First-principles data

Na2MgSn (P6_3/mmc, No. 194), neutral missing Mg atom (V_Mg), biaxial ε∥ = +1.5% on (0001), 32 atoms/cell
functional: DFT (PBEsol)
max. atomic spin moment ms: 0.010 Bohr magnetons

HfCoSi (F-43m), (110) surface, 10.1 Å film
functional: DFT (PBEsol)
electronic DOS in a window of about ±0.2 eV centered on the Fermi energy: 0.894 states/eV per atom
max. atomic spin moment ms: 0.000 Bohr magnetons

CdHg4Te5 (R3m, No. 160)
functional: Stillinger-Weber (force field)
second-order elastic constant C44: 13.89 GPa

MoW3Pt6Au6 (I4mm)
functional: MACE-MPA-0 (machine-learned potential)
E_form: 0.3 eV atom⁻¹

Ga2Al2SiO8 (C2/m, No. 12)
functional: SCAN
calculated max. energy gap near EF: 4.272 eV
calculated energy gap between occupied and unoccupied states: 4.272 eV

TiSiC2 (P3m1, No. 156)
functional: DFT (PBE)
unit-cell parameter a: 3.206 Å
cell length c: 15.96 Å

HfZr3O8 (P1, No. 1)
functional: AM05
remark: doubtful: it includes the strain energy of another functional's geometry
E_form: -3.5 eV atom⁻¹

Ni3Cu3Sb2 (P-4m2, No. 115)
functional: r2SCAN+SOC
electronic DOS in a window of about ±0.4 eV centered on the Fermi energy: 0.484 states/eV per atom

TaNbAsP (Pc, No. 7)
functional: mBJ
calculated energy gap between occupied and unoccupied states: 0.000 eV

HfTaNbC3 (I4mm)
functional: PET-MAD-S 1.6 (machine-learned potential)
bulk modulus: 250 GPa

Fe3Co2Pd(1 0 0) surface (Cmmm, No. 65), 6.0-Å-thick slab
functional: DFT (PBE)
specific surface energy: 1.9 J m-2

1T-TaS2 (P-3m1), sheet, 1 layer
functional: r2SCAN+D3(BJ)
mean nearest-neighbor separation: 2.467 Å
thickness d from the bottommost to the topmost atom: 3.027 Å
unit-cell parameter a: 3.374 Å

ZrMoN2 (P-6m2, No. 187), neutral missing Mo atom (V_Mo), 32-site supercell, all Δμ = 0 relative to the elemental phases
functional: r2SCAN meta-GGA
ΔEf: -0.3 eV

CsK3Ag2SbBi (Pm, No. 6)
functional: r2SCAN+rVV10
electron effective mass: 0.24 m_e

Si3C (P-4m2)
functional: GFN1-xTB (tight binding)
electronic DOS in a window of about ±0.4 eV centered on the Fermi energy: 0.112 states/eV per atom

Sc5AlN6 (C2/m, No. 12)
functional: DFT (PBE)
unit-cell parameter a: 13.76 Å
unit-cell edge length b: 3.152 Å
cell length c: 6.295 Å
crystallographic density Dx: 4.196 g/cm3
mean nearest-neighbor separation: 2.194 Å
lattice parameter β (conventional cell): 103.2 deg